CdZnRu₄Y₆ [P4/mmm], external pressure of 1 GPa by BEEF-vdW -> electronic density of states near the Fermi level (within about 0.4 eV) 0.638 states/eV per atom
Ti₄Se₆TeS [P1] by HSE06+D3(BJ) -> electronic density of states near the Fermi level (within about 0.4 eV) 0.154 states/eV per atom
Al₅Co₆Ta [Cmmm] by r2SCAN meta-GGA -> electronic density of states near the Fermi level (within about 0.4 eV) 0.393 states/eV per atom, spin polarization around the Fermi energy 46.11 %, maximum local spin moment 0.623 Bohr magnetons
Fe6CoSi7 [P4/mmm] by MS-PBEl -> electronic density of states near the Fermi level (within about 0.4 eV) 0.300 states/eV per atom, spin polarization around the Fermi energy 16.85 %, maximum local spin moment 0.887 Bohr magnetons
MoZrTi₂Se₈ [C2/m], +3% (100) biaxial strain by rVV10 -> electronic density of states near the Fermi level (within about 0.4 eV) 0.448 states/eV per atom, spin polarization around the Fermi energy 34.40 %, maximum local spin moment 1.466 Bohr magnetons, E_strain 11.64 meV per atom, mean in-plane stress σ∥ (positive = tensile) 2.686 GPa
FeScSb [P6₃mc], ferromagnetic by HSE06 hybrid DFT -> electronic density of states near the Fermi level (within about 0.4 eV) 0.340 states/eV per atom, spin polarization around the Fermi energy -53.23 %, maximum local spin moment 2.628 Bohr magnetons
AsSe [Cmc2₁], external pressure of 4.5 GPa by HSE06+D3(BJ) -> electronic density of states near the Fermi level (within about 0.4 eV) 0.284 states/eV per atom
SnSi₇C₃Ge₅ [R3m] by r2SCAN meta-GGA -> electronic density of states near the Fermi level (within about 0.4 eV) 0.087 states/eV per atom
HfMo3Se2Te6 [P3m1], -2.4% uniaxial strain along [0001] by DFT (PBEsol) -> electronic density of states near the Fermi level (within about 0.4 eV) 0.243 states/eV per atom
IrCo₇Ti₈ [I4/mmm], external pressure of 8 GPa by r2SCAN meta-GGA -> electronic density of states near the Fermi level (within about 0.4 eV) 0.648 states/eV per atom, spin polarization around the Fermi energy 65.48 %, maximum local spin moment 1.420 Bohr magnetons
C₁₂H₁₂Br₄CuN₂ [P-1], external pressure of 4 GPa by N12 -> electronic density of states near the Fermi level (within about 0.4 eV) 0.079 states/eV per atom
NiNb₃O₈ [Cm] by DFT (PBEsol) -> electronic density of states near the Fermi level (within about 0.4 eV) 0.291 states/eV per atom, spin polarization around the Fermi energy -46.89 %, maximum local spin moment 1.481 Bohr magnetons
Sn₂AuCuCa [P-1] by DFT (PBEsol) -> electronic density of states near the Fermi level (within about 0.4 eV) 0.384 states/eV per atom, relative energy vs. P2/c ordering -2.528 meV per atom
InAu₂Sb [P2₁/m], P21/m-type order, 40% pairs of dissimilar atoms by r2SCAN meta-GGA (remark: doubtful) -> electronic density of states near the Fermi level (within about 0.4 eV) 0.371 states/eV per atom, relative energy vs. Pm ordering 11.70 meV per atom
Cu₁₂MoCr₂ [I4/m] by DFT (PBEsol) -> electronic density of states near the Fermi level (within about 0.4 eV) 0.590 states/eV per atom, spin polarization around the Fermi energy 45.75 %, maximum local spin moment 3.074 Bohr magnetons
AlTiO₃ [Pnma], +4.5% (001) biaxial strain, out-of-plane dimension fixed by WC -> electronic density of states near the Fermi level (within about 0.4 eV) 0.387 states/eV per atom, spin polarization around the Fermi energy 98.17 %, maximum local spin moment 0.815 Bohr magnetons
NbS2 [Pa-3] by r2SCAN meta-GGA -> electronic density of states near the Fermi level (within about 0.4 eV) 0.895 states/eV per atom
Ti₃C₂O [C2/m] by HSE06 hybrid DFT -> electronic density of states near the Fermi level (within about 0.4 eV) 0.257 states/eV per atom, arithmetic mean of the Voigt and Reuss shear moduli 184.6 GPa, Hill Young's modulus EH 447.9 GPa, Poisson's ratio (Voigt–Reuss–Hill average) 0.213, vL (polycrystal) 9.911 km s⁻¹, isotropic aggregate VS 5.984 km s⁻¹
FePdOTe [Pmmn], ↑↑ spin arrangement by optB86b-vdW -> electronic density of states near the Fermi level (within about 0.4 eV) 0.779 states/eV per atom, spin polarization around the Fermi energy -35.13 %, maximum local spin moment 2.858 Bohr magnetons
SnGaMg₅Ca [C2/c] by OFR2 -> electronic density of states near the Fermi level (within about 0.4 eV) 0.344 states/eV per atom
Rh₂CrS₄ [Fd-3m] by AM05+SOC -> electronic density of states near the Fermi level (within about 0.4 eV) 0.637 states/eV per atom, maximum local spin moment 3.182 Bohr magnetons, largest magnitude of the atomic orbital moment μL 0.015 Bohr magnetons
Co₄Ta₃Ge₄ [Immm] by r2SCAN meta-GGA -> electronic density of states near the Fermi level (within about 0.4 eV) 0.532 states/eV per atom
La2Fe2SiGe3 [Pm] by DFT (PBEsol) -> electronic density of states near the Fermi level (within about 0.4 eV) 0.580 states/eV per atom
WMoNb₂Se₈ [Pm], -1% (001) biaxial strain by DFT-LDA -> electronic density of states near the Fermi level (within about 0.4 eV) 0.416 states/eV per atom